| Compound | Space group | System | Method | Remark | Result |
|---|---|---|---|---|---|
| La | - | (0001) film, about 15 Å thick, with Ca for the outermost La | DFT-LDA | - | density of states N(E) averaged over approximately EF ± 0.2 eV 2.302 states/eV per atom |
| Sc4AuSeS2 | P2/m | neutral Se-on-S antisite (site 1 of 2), 32-atom cell, from the pure elements | PET-MAD-S 1.6 (machine-learned potential) | - | defect formation energy 0.68 eV |
| orthorhombic ordered Hg₀.₅Zn₀.₅S(100) surface | Pmn2₁, orthorhombic | 9.8 Å film | DFT-LDA | doubtful: it includes the strain energy of another functional's geometry | γ_surf 0.52 J m⁻² |
| tetragonal Ca₂CoNiO₂ | I4̄2m, tetragonal | - | DFT (PBEsol) | - | volumetric mass density 4.516 g/cc; mean nearest-neighbour (NN) spacing 1.998 Å; lattice parameter a 5.036 Å; c 13.32 Å; average distance from Ni to its 2 nearest neighbors 1.785 Å; average distance from Co to its 2 nearest neighbors 1.776 Å |
| Zr3PbO8 | I-42m | neutral O vacancy (3-fold site), 24-atom cell, from the pure elements | DFT (PBEsol) | - | defect formation energy 2.05 eV |
| monoclinic In₃ScSe₆Y₂(010) surface | C2/m, monoclinic | 12.0 Å film | PET-OMat-S (machine-learned potential) | - | γ_surf 0.52 J m⁻² |
| Mn5Si3-type Si₃Y₅ | - | Cd_Si defect, 16.7% Cd | r²SCAN-L | - | density of states N(E) averaged over approximately EF ± 0.4 eV 0.743 states/eV per atom |
| monoclinic O₇Ti₂V₂(010) surface | C2/m, monoclinic | 8.6 Å film | DFT (PBEsol) | - | density of states N(E) averaged over approximately EF ± 0.2 eV 0.544 states/eV per atom; spin polarization P close to the Fermi level 94.35 %; max. atomic spin moment ms 1.595 μ_B |